Simulation summary

r2SCAN predicts that the (H_i + Na_Cu) complex in cubic Cu2O (Pn-3m, No. 224) (q = 0, point group C1, approximately Cs) has an interatomic distance d_H–Cu from the defect H, averaged over 3 adjacent Cu atoms of 1.772 Å and a total magnetic moment (spin contribution) of 1 Bohr magnetons.